BaRhPt2Ga4 [R-3m], (10-10) surface, 3.7 Å film
functional: HISS
remark: doubtful
D(E) averaged from about 0.2 eV below to about 0.2 eV above E$_F$: 0.467 states/eV per atom

Cs$_2$NbSeCl$_5$ [I4mm, No. 107]
functional: HSE12
computed VBM–CBM gap: 3.11 eV

C40 niobium disilicide [P6$_2$22, No. 180], (0001) surface plane, 13.1 Å slab
functional: PBEsol
workfunction: 4.09 eV
measured: NbSi2 (P6222): work function = 4.2 eV

ordered In$_{0.2}$Al$_{0.8}$P$_{0.4}$As$_{0.6}$ [Imm2, No. 44], Sn dopant on an Al site (Sn$_\text{Al}$) (site 1 of 4), 1/12 substitution
functional: MACE-MPA-0 (machine-learned potential)
ΔE$_{sub}$: 1.22 eV

CsAuSe$_2$S [C2/c, No. 15], (001) surface plane, 14.1 Å slab
functional: MS0
electron affinity (EA): 3.02 eV

Au3Ag2In4 [P3m1], (11-20) surface, 6.7 Å film
functional: WC
computed VBM–CBM gap: 0.00 eV

Ta$_5$MoC$_5$ [P1, No. 1]
functional: r2SCAN+rVV10
V/N: 11.8 Å³/atom

Hf$_2$TiRh$_2$NiAl$_3$ [Amm2, No. 38]
functional: r²SCAN
cell length a: 3.182 Å
b-axis length: 12.40 Å
c-axis lattice parameter: 7.201 Å

Mn$_3$Sb$_2$ [R$\bar{3}$m, No. 166], (10$\bar{1}$1) surface plane, 9.0 Å slab
functional: PBEsol
remark: doubtful: the cells may be in different spin or electronic states, so their differences needn't come from the stated change
D(E) averaged from about 0.2 eV below to about 0.2 eV above E$_F$: 0.938 states/eV per atom
near-E$_F$ spin polarization: 2.57 %
maximum spin magnetic moment on a single atom: 2.688 Bohr magnetons

YAu$_4$Sn [P4/mmm, No. 123], (110) surface plane, 10.3 Å slab
functional: r²SCAN
surface energy per unit area: 0.66 J/m2

CuAsF5 [C2/c], sheet, 2 layers
functional: LDA
remark: not the ground state
maximum spin magnetic moment on a single atom: 0.000 Bohr magnetons

Zr4NbN4 [I4/m], (100) surface, 14.1 Å film
functional: PET-MAD-S 1.6 (machine-learned potential)
surface energy per unit area: 2.32 J/m2

HfTi$_2$GeO$_8$ [Pmm2, No. 25], Bi dopant on a Ge site (Bi$_\text{Ge}$), 1/4 substitution
functional: DD-r2SCANH
computed ε(lowest unoccupied) − ε(highest occupied): 1.577 eV
total magnetic moment per cell: 1 Bohr magnetons
maximum spin magnetic moment on a single atom: 0.167 Bohr magnetons

Hf4CuZn3 [P4/mmm], neutral Hf-on-Cu antisite, 32-atom cell
functional: r2SCAN+SOC
D(E) averaged from about 0.4 eV below to about 0.4 eV above E$_F$: 0.712 states/eV per atom

Co3In2O8 [C2/m], (110) surface, 4.9 Å film
functional: HSE06
remark: doubtful
electron affinity (EA): 5.58 eV

Sr$_3$In$_2$As$_4$ [C2/m, No. 12]
functional: HSE12s
electron band mass: 0.33 m_e

FePd$_6$Au$_5$ [Cmmm, No. 65]
functional: SevenNet-0 (machine-learned potential)
wavenumber of the lowest-lying optical phonon at the Brillouin zone centre (negative if imaginary): 54.80 cm^-1

VSnS$_3$Se [Ima2, No. 46]
functional: PBEsol
computed VBM–CBM gap: 0.00 eV

LuScMn$_4$C$_4$ [F222, No. 22]
functional: SG4
V/N: 10.7 Å³/atom

ScPdNiGa [F$\bar{4}$3m, No. 216]
functional: r²SCAN
formation enthalpy: -0.70 eV/atom

Ga$_2$BAs$_3$ [I$\bar{4}$m2, No. 119], neutral As-on-B antisite (As$_\text{B}$), 54 atoms per supercell
functional: r²SCAN
computed ε(lowest unoccupied) − ε(highest occupied): 0.000 eV

Sn$_3$Ge$_{11}$ [R3m, No. 160], In dopant on a Sn site (In$_\text{Sn}$) (site 2 of 3), 1/9 substitution
functional: HSE06
D(E) averaged from about 0.4 eV below to about 0.4 eV above E$_F$: 0.085 states/eV per atom

La$_3$InO$_6$ [Cmc2$_1$, No. 36], Fe dopant on an In site (Fe$_\text{In}$), 1/4 substitution
functional: HSE06
ΔE$_{sub}$: -0.88 eV

HfIr$_2$In [I4/mmm, No. 139], neutral Ir-on-Hf antisite (Ir$_\text{Hf}$), 32-atom supercell, referenced to the pure elements
functional: PET-OMat-S (machine-learned potential)
formation energy E$_f$: 3.10 eV

Ti$_8$Al$_2$C$_3$N$_3$ [P$\bar{3}$m1, No. 164]
functional: HSE06
elastic tensor component C$_{33}$: 365.1 GPa
elastic tensor component C$_{44}$: 159.0 GPa
VRH Poisson's ratio: 0.192

Ni2Al9 [P21/c], neutral Al vacancy (site 5 of 5), 44-atom cell, Al-rich
functional: HSE06
remark: doubtful: it includes the strain energy of another functional's geometry
formation energy E$_f$: 1.05 eV

La$_3$Mn$_2$Sb$_3$O$_{14}$ [R$\bar{3}$m, No. 166], Cu dopant on a Mn site (Cu$_\text{Mn}$) (8-fold site), 1/4 substitution
functional: r²SCAN
remark: doubtful: the moment doesn't fit the electron count, so bands are partly filled on this k-mesh
total magnetic moment per cell: 15.09 Bohr magnetons
maximum spin magnetic moment on a single atom: 4.233 Bohr magnetons

Ba$_2$Zn$_2$AsSbF$_2$ [P4mm, No. 99]
functional: r2SCAN+rVV10
computed ε(lowest unoccupied) − ε(highest occupied): 0.111 eV

Sr$_3$Cu$_2$Ga$_7$ [C2/m, No. 12]
functional: PBEsol
remark: without LO-TO splitting
ω$_{max}$(Γ): 226 cm^-1

GaSF [Pnnm, No. 58], freestanding sheet, number of layers: 2
functional: PET-OMat-S+D3(BJ) (machine-learned potential)
cleavage energy: 0.37 J/m2

Mn$_2$FeSn [F$\bar{4}$3m, No. 216]
functional: PBEsol
remark: doubtful
formation enthalpy: 0.08 eV/atom

L1₁-ordered PtCu, Pb dopant on a Pt site (Pb$_\text{Pt}$), 1/16 substitution
functional: HSE06
ΔE$_{sub}$: 1.07 eV